formula; method; remark; result
gas-phase reaction RuO4 → RuO3 + O; ωB97M-V//PBE0-D3(BJ); "not checked against measurements; unsure, as CCSD(T) disagrees"; "bond dissociation energy at 298 K (as an enthalpy) 323.3 kJ mol⁻¹; Gibbs free energy of reaction at 298 K and 1 bar 275 kJ mol⁻¹; Gibbs free energy of reaction at 500 K and 1 bar 242 kJ mol⁻¹; Gibbs free energy of reaction at 700 K and 1 bar 210 kJ mol⁻¹"
gas-phase reaction BMe(NH2)2 → B(NH2)2 + Me; PBE0-D3(BJ); not checked against measurements; "bond dissociation energy at 298 K (as an enthalpy) 425.4 kJ mol⁻¹; reaction entropy change at 298 K, 1 bar 160 J/(mol K)"
the gas-phase reaction SiMe3(OEt) → SiMe2(OEt) + Me; ωB97M-V//PBE0-D3(BJ); -; "bond dissociation energy at 298 K (as an enthalpy) 399.2 kJ mol⁻¹; Gibbs free energy of reaction at 298 K and 1 bar 348 kJ mol⁻¹; Gibbs free energy of reaction at 500 K and 1 bar 313 kJ mol⁻¹; Gibbs free energy of reaction at 700 K and 1 bar 279 kJ mol⁻¹"
the gas-phase reaction La(OH)3 → La(OH)2 + OH; PBE0-D3(BJ); not checked against measurements; "bond dissociation energy at 298 K (as an enthalpy) 488.2 kJ mol⁻¹; reaction entropy change at 298 K, 1 bar 141 J/(mol K)"